Crystal, Symmetry, Method, Result, lab value
NbTe3, Cmcm, r2SCAN+rVV10, crystal density 7.37 g/cm^3; decomposition energy (negative if stable) 17 meV atom⁻¹; atomisation energy per atom 4.00 eV atom⁻¹; density of states at the Fermi level 0.41 per eV per atom, -
CaPd8, #139, DFT-r2SCAN, crystal density 10.38 g/cm^3; decomposition energy (negative if stable) 35 meV atom⁻¹; atomisation energy per atom 4.09 eV atom⁻¹; density of states at the Fermi level 1.26 per eV per atom, -
LaSbO4, #14, DFT-r2SCAN, crystal density 6.52 g/cm^3; decomposition energy (negative if stable) -43 meV atom⁻¹; atomisation energy per atom 5.53 eV atom⁻¹, -
BaTl2Pb4, #12, DFT-r2SCAN, crystal density 9.70 g/cm^3; decomposition energy (negative if stable) 21 meV atom⁻¹; atomisation energy per atom 2.77 eV atom⁻¹; density of states at the Fermi level 0.43 per eV per atom, -
MgIn2F8, #12, r2SCAN+rVV10, crystal density 5.07 g/cm^3; decomposition energy (negative if stable) 18 meV atom⁻¹; atomisation energy per atom 4.37 eV atom⁻¹, -
Ni6H, #164, DFT-r2SCAN, crystal density 8.97 g/cm^3; decomposition energy (negative if stable) 36 meV atom⁻¹; atomisation energy per atom 4.29 eV atom⁻¹; density of states at the Fermi level 1.07 per eV per atom, -
TaWMo, #42, DFT-r2SCAN, crystal density 15.55 g/cm^3; decomposition energy (negative if stable) 83 meV atom⁻¹; atomisation energy per atom 7.26 eV atom⁻¹; density of states at the Fermi level 0.45 per eV per atom, -
MoO(PO4), #9, r2SCAN+U, crystal density 3.96 g/cm^3; decomposition energy (negative if stable) 6 meV atom⁻¹, "MoO(PO4) (P4/n): density 4.06 g/cm³ (single crystal, directly measured density)"
CuMg2GaSe4, #82, DFT-r2SCAN, crystal density 4.32 g/cm^3; decomposition energy (negative if stable) 26 meV atom⁻¹; atomisation energy per atom 3.53 eV atom⁻¹, -
K6PbSe4, #186, r2SCAN+rVV10, crystal density 3.27 g/cm^3; decomposition energy (negative if stable) 3 meV atom⁻¹; atomisation energy per atom 2.96 eV atom⁻¹, -
ScZrPt6, P4/mmm, DFT-r2SCAN, crystal density 16.95 g/cm^3; decomposition energy (negative if stable) -3 meV atom⁻¹; atomisation energy per atom 6.61 eV atom⁻¹; density of states at the Fermi level 0.40 per eV per atom, -
Sc3MgCd4, P4/mmm, DFT-r2SCAN, crystal density 5.87 g/cm^3; decomposition energy (negative if stable) 27 meV atom⁻¹; atomisation energy per atom 2.54 eV atom⁻¹; density of states at the Fermi level 0.53 per eV per atom, -
Al2(CN2)3, R-3c, DFT-r2SCAN, crystal density 2.47 g/cm^3; decomposition energy (negative if stable) 70 meV atom⁻¹; atomisation energy per atom 5.87 eV atom⁻¹, -
CoRuS4, P21/c, DFT-r2SCAN, crystal density 5.47 g/cm^3; decomposition energy (negative if stable) 15 meV atom⁻¹; atomisation energy per atom 4.37 eV atom⁻¹; density of states at the Fermi level 0.18 per eV per atom, -
MgV4O10, #2, r2SCAN+U, crystal density 3.54 g/cm^3; decomposition energy (negative if stable) 17 meV atom⁻¹, -
La3O3Se, #148, DFT-r2SCAN, crystal density 5.88 g/cm^3; decomposition energy (negative if stable) 24 meV atom⁻¹; atomisation energy per atom 6.54 eV atom⁻¹, -
Bi4Te5S, #8, rev-vdW-DF2, crystal density 7.46 g/cm^3; decomposition energy (negative if stable) 27 meV atom⁻¹, -
Zr4NbC4, #87, DFT-r2SCAN, crystal density 6.62 g/cm^3; decomposition energy (negative if stable) 64 meV atom⁻¹; atomisation energy per atom 7.48 eV atom⁻¹; density of states at the Fermi level 0.48 per eV per atom, -
KCu3As2, C2/m, r2SCAN+rVV10, crystal density 5.89 g/cm^3; decomposition energy (negative if stable) 27 meV atom⁻¹; atomisation energy per atom 3.46 eV atom⁻¹; density of states at the Fermi level 0.31 per eV per atom, -
Ca2Mn3O8, #12, DFT-r2SCAN, crystal density 4.16 g/cm^3; decomposition energy (negative if stable) -43 meV atom⁻¹; atomisation energy per atom 5.34 eV atom⁻¹, -
BaW2O6, Cmcm, r2SCANh, crystal density 7.96 g/cm^3; decomposition energy (negative if stable) 68 meV atom⁻¹, -
Gd3Ni6Al2, #229, DFT-r2SCAN, crystal density 8.23 g/cm^3; decomposition energy (negative if stable) -16 meV atom⁻¹; atomisation energy per atom 4.77 eV atom⁻¹; density of states at the Fermi level 0.38 per eV per atom, -
Ba2Cd3Bi4, #64, r2SCAN+rVV10, crystal density 8.49 g/cm^3; decomposition energy (negative if stable) -1 meV atom⁻¹; atomisation energy per atom 2.67 eV atom⁻¹; density of states at the Fermi level 0.32 per eV per atom, -
Co8Ge, I4/mmm, DFT-r2SCAN, crystal density 9.00 g/cm^3; decomposition energy (negative if stable) 48 meV atom⁻¹; atomisation energy per atom 4.61 eV atom⁻¹; density of states at the Fermi level 0.63 per eV per atom, -
ZnBe3Te4, #215, r2SCAN+rVV10, crystal density 5.26 g/cm^3; decomposition energy (negative if stable) 17 meV atom⁻¹; atomisation energy per atom 3.38 eV atom⁻¹, -
ReAl12, #204, DFT-r2SCAN, crystal density 4.05 g/cm^3; decomposition energy (negative if stable) -23 meV atom⁻¹; atomisation energy per atom 4.03 eV atom⁻¹; density of states at the Fermi level 0.19 per eV per atom, density 3.97 g/cm³ (X-ray)
Zr11VO24, #1, DFT-r2SCAN, crystal density 5.67 g/cm^3; decomposition energy (negative if stable) 22 meV atom⁻¹; atomisation energy per atom 7.39 eV atom⁻¹, -
SrCoRuO5, P21/c, r2SCAN+U, crystal density 5.46 g/cm^3; decomposition energy (negative if stable) 48 meV atom⁻¹, -
CdIrF6, #148, DFT-r2SCAN, crystal density 6.22 g/cm^3; decomposition energy (negative if stable) -35 meV atom⁻¹; atomisation energy per atom 3.66 eV atom⁻¹, -
Ag2HgSiTe3Se, #8, r2SCAN+rVV10, crystal density 6.42 g/cm^3; decomposition energy (negative if stable) 45 meV atom⁻¹; atomisation energy per atom 2.91 eV atom⁻¹, -
ScCrC2, #194, DFT-r2SCAN, crystal density 4.83 g/cm^3; decomposition energy (negative if stable) 3 meV atom⁻¹; atomisation energy per atom 6.06 eV atom⁻¹; density of states at the Fermi level 0.37 per eV per atom, -
Ca4Bi2O9, #165, r2SCAN+rVV10, crystal density 5.59 g/cm^3; decomposition energy (negative if stable) 14 meV atom⁻¹; atomisation energy per atom 4.95 eV atom⁻¹, -